DFT results

W (110), bare, reaction [C2H3O2]* + MoO2(acac)2 → acac* + [C2H3O2]MoO2(acac)* (MoO2(acac)2 = bis(acetylacetonato)dioxomolybdenum) at a full inhibitor layer of acetic acid (bound by AcOH → C2H3O2* + ½ H2; 7.4 per nm²), less one molecule per cell,, slab cell with a surface area of 1.48 nm²; optB88-vdW//r²SCAN+rVV10 (remark: not checked against measurements; from a constrained structure, not a true saddle; its electronic state is in doubt); transition-state energy relative to the separated reactants: 5.56 eV; surface reaction barrier starting from the adsorbed state: 6.50 eV
amorphous SiO2 with 4.1 OH per nm², reaction O-H* + Ru(tmm)(CO)3 → O-Ru(CO)3(tmm·H)* (Ru(tmm)(CO)3 = tricarbonyl(trimethylenemethane)ruthenium) at a full inhibitor layer of (dimethylamino)dimethyl(octyl)silane (bound by SiMe2(nOct)(NMe2) + H* → SiC10H23* + C2H7N; 2.8 per nm²), 1.45 nm² cell, gas at 10 Pa; transition-state theory on HSE06-D3(BJ)//r²SCAN+rVV10 (remark: not checked against measurements; from a constrained structure, not a true saddle; one patch of a glass that a learned potential made; the slab has a lower form; with estimated vibrations); Arrhenius parameter Ea for the rate constant from the adsorbed state at 250 °C: 4.38 eV; log10(k/s⁻¹) from the adsorbed state at 250 °C: -30.2; log10 of the reactive sticking coefficient at 250 °C: -41.7
TiN(111) slab with F adatoms filling all the positions that would continue the N sublattice, (cyclopentadienyl)tris(dimethylamido)hafnium adsorbed, slab cell with a surface area of 0.93 nm²; optB88-vdW//r²SCAN+rVV10 (remark: not checked against measurements); molecular adsorption energy (negative if bound): -0.93 eV
bare cubic TaN(100), distorted, (cyclopentadienyl)tris(dimethylamido)hafnium adsorbed, 1.54 nm² cell; r²SCAN+rVV10 (remark: a structure isn't fully relaxed; includes a rearrangement of the surface; the ideal slab's distortion is peculiar to this cell); shortest adsorbate–surface Hf–N distance (Hf of the adsorbate, N of the surface): 2.05 angstrom; shortest adsorbate–surface N–Ta distance (N of the adsorbate, Ta of the surface): 2.21 angstrom; adsorption-induced elongation of the molecule's longest-stretched Hf-N bond: 18 %; adsorbate net charge from Bader analysis: -0.31 e
a-Al₂O₃ with a surface OH coverage of 7.2 per nm², reaction [C4H10O3P]* + Mo(PhEt)2 → [C4H10O3P]Mo(PhEt)* + PhEt (Mo(PhEt)2 = bis(ethylbenzene)molybdenum) at a full inhibitor layer of butylphosphonic acid (bound by BuPO3H2 + OH* → PC4H10O3* + H2O; 5.4 per nm²), less one molecule per cell,, in-plane cell area 1.11 nm², pressure of the gas 10 Pa; transition-state theory on r²SCAN+rVV10 (remark: not checked against measurements; from a constrained structure, not a true saddle; one patch of a glass that a learned potential made; the products lie above the transition state; the reference layer relaxed to a lower form; the slab has a lower form; with estimated vibrations); log10 of the reactive sticking coefficient at 250 °C: -22.2
β-Si3N4(0001) with 6.0 Cl and 6.0 NH per nm², reaction Cl* + MoF6 → F* + MoF5Cl, 1.50 nm² cell, gas at 10 Pa; transition-state theory on optB88-vdW//r²SCAN+rVV10 (remark: r2SCAN+rVV10 missed its lab check on sticking probabilities; with estimated vibrations); log10(k/s⁻¹) from the adsorbed state at 250 °C: -5.7
Ru (0001), bare, reaction C4H7O2* + H2 → nPrCOOH + H* at a full inhibitor layer of butanoic acid (bound by nPrCOOH → C4H7O2* + ½ H2; 6.3 per nm²), slab cell with a surface area of 1.57 nm²; optB88-vdW//r²SCAN+rVV10 (remark: r2SCAN+rVV10 missed its lab check on layers' densities and losses); surface reaction barrier starting from the adsorbed state: 0.93 eV; transition-state energy relative to the separated reactants: 0.65 eV; final-state energy with products adsorbed, relative to reactants at infinite separation: 0.35 eV; energy of the separated products relative to the separated reactants: 1.59 eV; ΔE_rxn (separated reactants → separated products, surface annealed): 1.42 eV; ΔE_des (gaseous product): 1.24 eV
a-HfO₂ with a surface OH coverage of 6.7 per nm², tris(cyclopentadienyl)lanthanum adsorbed on a full inhibitor layer of (dimethylamino)trimethylsilane (bound by SiMe3(NMe2) + H* → SiC3H9* + C2H7N; 2.5 per nm²), slab cell with a surface area of 1.19 nm²; optB88-vdW//r²SCAN+rVV10 (remark: not checked against measurements; one patch of a glass that a learned potential made); molecular adsorption energy (negative if bound): -1.37 eV
amorphous WO₃, OH coverage 4.1 nm⁻² (native WOx model), reaction C2H3O2* + H2 → AcOH + H* at a full inhibitor layer of acetic acid (bound by AcOH + OH* → C2H3O2* + H2O; 3.4 per nm²), in-plane cell area 1.46 nm², pressure of the gas 10 Pa; transition-state theory on rev-vdW-DF2//r²SCAN+rVV10 (remark: r2SCAN+rVV10 missed its lab check on layers' densities and losses; from a constrained structure, not a true saddle; one patch of a glass that a learned potential made; the reference surface relaxed to a lower form; with estimated vibrations); Arrhenius parameter Ea for the rate constant from the adsorbed state at 250 °C: 1.07 eV; log10(k/s⁻¹) from the adsorbed state at 250 °C: 1.4; log10 of the reactive sticking coefficient at 250 °C: -11.1
Si₀.₅Ge₀.₅(100) with Si–Ge dimers each carrying OH on the Si and H on the Ge, the OH alternating sides along the row, bis(ethylcyclopentadienyl)ruthenium adsorbed on a full inhibitor layer of (dimethylamino)trimethylsilane (bound by SiMe3(NMe2) + H* → SiC3H9* + C2H7N; 3.3 per nm²), less one molecule per cell,, slab cell with a surface area of 1.22 nm²; transition-state theory on HSE06-D3(BJ)//r²SCAN+rVV10 (remark: not checked against measurements; one random arrangement of the alloy; with estimated vibrations); activation energy of non-dissociative desorption at 250 °C (Arrhenius): 0.88 eV; log10 of the rate constant for non-dissociative desorption in s⁻¹ at 150 °C: 7.7; log10 of the rate constant for non-dissociative desorption in s⁻¹ at 250 °C: 9.8; log10 of the rate constant for non-dissociative desorption in s⁻¹ at 350 °C: 11.1
Cu (111), bare, tetrakis(dimethylamido)hafnium adsorbed on a full inhibitor layer of isopropanol (bound by iPrOH → C3H7O* + ½ H2; 3.4 per nm²), less one molecule per cell,, slab cell with a surface area of 1.48 nm²; r²SCAN+rVV10 (remark: not checked against measurements); molecular adsorption energy (negative if bound): -0.99 eV
Si(100)-(2×1), with one H on each dimer atom, carrying the product of Si-H* + Mo(NMe2)4 → Si-Mo(NMe2)3* + HNMe2, H2 adsorbed, in-plane cell area 1.18 nm², pressure of the gas 10 Pa; transition-state theory on rev-vdW-DF2//r²SCAN+rVV10 (remark: not checked against measurements; the precursor's own reaction is doubtful); lg θeq for molecular adsorption at 250 °C, with no reactions considered: -9.2
Co (0001), bare, reaction [C4H9O3P]H* + Ru(EtCp)2 → [C4H9O3P]Ru(EtCp)* + EtCpH (Ru(EtCp)2 = bis(ethylcyclopentadienyl)ruthenium) at a full inhibitor layer of butylphosphonic acid (bound by BuPO3H2 → PC4H10O3* + ½ H2; 5.4 per nm²), in-plane cell area 1.47 nm², pressure of the gas 10 Pa; transition-state theory on optB88-vdW//r²SCAN+rVV10 (remark: not checked against measurements; from a constrained structure, not a true saddle; the final products' energy is unknown; with estimated vibrations); log10 of the net rate per site in s⁻¹ at 150 °C, ignoring competing reactions: -86.4; log10 of the net rate per site in s⁻¹ at 250 °C, ignoring competing reactions: -70.2; log10 of the net rate per site in s⁻¹ at 350 °C, ignoring competing reactions: -59.1
hydroxylated hexagonal La2O3(0001), with 10.0 OH per nm², reaction Ru(EtCp)2 → Ru(EtCp)* + EtCp* (Ru(EtCp)2 = bis(ethylcyclopentadienyl)ruthenium), 1.20 nm² cell; rev-vdW-DF2//r²SCAN+rVV10 (remark: r2SCAN+rVV10 missed its lab check on barriers; crowded by its periodic images; the saddle covers only part of the step; the slab has a lower form; the surface has many forms, and lower ones may exist); surface reaction barrier starting from the adsorbed state: 2.84 eV; transition-state energy relative to the separated reactants: 2.03 eV
Mo(110) with a (2×1) array of threefold-coordinated O adatoms at a coverage of 0.5 ML, HfCl4 adsorbed on a full inhibitor layer of (dimethylamino)trimethylsilane (bound by SiMe3(NMe2) → SiC3H9* + C2H6N*; 1.1 per nm²), slab cell with a surface area of 1.82 nm²; transition-state theory on r²SCAN+rVV10 (remark: not checked against measurements; with estimated vibrations); activation energy of non-dissociative desorption at 250 °C (Arrhenius): 1.28 eV; log10 of the prefactor of molecular desorption in s⁻¹ at 250 °C: 17.4; log10 of the rate constant for non-dissociative desorption in s⁻¹ at 150 °C: 2.0; log10 of the rate constant for non-dissociative desorption in s⁻¹ at 250 °C: 5.0; log10 of the rate constant for non-dissociative desorption in s⁻¹ at 350 °C: 7.0
hydroxylated rutile SnO2(110), with 4.7 terminal OH and 4.7 bridging OH per nm², reaction C3H9OSi* + H* → C3H10OSi at a full inhibitor layer of (dimethylamino)trimethylsilane (bound by SiMe3(NMe2) + H* → SiC3H9* + C2H7N; 2.3 per nm²), 1.29 nm² cell; r²SCAN+rVV10 (remark: this method missed its lab check on layers' densities and losses; sensitive to the slab's thickness); reaction energy with products adsorbed: 0.34 eV; reaction energy to the separated products: 2.50 eV; ΔE_des (gaseous product): 2.16 eV
bare WC(0001), W-terminated, Mo(CO)6 adsorbed, in-plane cell area 0.88 nm², pressure of the gas 10 Pa; transition-state theory on rev-vdW-DF2//r²SCAN+rVV10 (remark: not checked against measurements); lg θeq for molecular adsorption at 250 °C, with no reactions considered: 0.0
native cobalt oxide, modelled as wurtzite CoO(0001) with 5.7 bridging OH/nm², reaction O-H* + Ru(EtCp)2 → O-Ru(EtCp)* + EtCpH (Ru(EtCp)2 = bis(ethylcyclopentadienyl)ruthenium) at a full inhibitor layer of (dimethylamino)trimethylsilane (bound by SiMe3(NMe2) + H* → SiC3H9* + C2H7N; 2.8 per nm²), less one molecule per cell,, slab cell with a surface area of 1.40 nm²; r²SCAN+rVV10; q_Bader of the reacting H atom at the transition state: 0.41 e; q_Bader of the reacting Ru atom at the transition state: 0.86 e; q_Bader of the reacting C atom at the transition state: -0.20 e
Rh (111), bare, tetrakis(dimethylamido)hafnium adsorbed on a full inhibitor layer of (dimethylamino)trimethylsilane (bound by SiMe3(NMe2) → SiC5H14N* + ½ H2; 2.0 per nm²), slab cell with a surface area of 0.99 nm²; r²SCAN+rVV10 (remark: not checked against measurements; r2SCAN+rVV10's magnetism here may be an artefact); molecular adsorption energy (negative if bound): -1.02 eV